Calculations on Rh3Mn2Li in P4/mmm, tetragonal with LDA yield a magnetic moment per atom of 1.16 Bohr magnetons per atom.

With PBEsol+D3(BJ), we obtain for Ga2ZnSeTe3 in P1, triclinic (P1 order with 42% unlike pairs) (remark: doubtful: it includes the strain energy of another functional's geometry) an enthalpy of formation of -0.32 eV/atom.